Simulation summary

With DFT-r2SCAN, we obtain for Sn2S [P6_3/mmc] a DOS within ~0.2 eV of E_F of 0.362 states/eV per atom. With DFT-HSE06, we obtain for CuAg4Zn4 [I4/mmm] a formation energy per atom of -0.05 eV/atom. Calculations on CH4P2O [P-42_1m] (at 3 GPa) with HISS (remark: doubtful) yield an electron effective mass of 0.95 m₀. With OFR2, we obtain for Fe7Al2 [P-3m1] (at 10 GPa) a net magnetization of 1.57 μB/atom.